First-principles data

| Compound | Case | Functional | Remark | Oxygen-17 quadrupolar coupling C_Q [MHz] | Asymmetry parameter η of the electric field gradient tensor |
|---|---|---|---|---|---|
| low-density amorphous structure of InGaZnO$_{4}$ at 5.53 grams per cubic centimetre | O atom (bonded to 4 In; 2.92 Å from the defect) at an O vacancy holding two H (charge 0; as two H on metals; the missing O was bonded to 2 In and 1 Zn; nearest metals In at 2.0 Å, Zn at 2.1 Å, In at 2.1 Å, Zn at 3.6 Å and Zn at 3.6 Å) | DFT (r2SCAN) | such values missed their lab check; a learned potential made the glass | 1.91 | 0.74 |